Calculated properties

Crystal; Symmetry; System; Method; Remark; Formation energy [eV/atom]
Ba4Te3SeS4; Cm; -; rev-vdW-DF2; -; -1.42
SnGeSb3O10; C2; -; SevenNet-l3i5 (machine-learned potential); -; -1.34
Sn3Se2S4; -; 2D sheet; PBEsol+D3(BJ); -; -0.40
SnSiGe2; Pmc21; -; optB86b-vdW; doubtful: it includes the strain energy of another functional's geometry; 0.08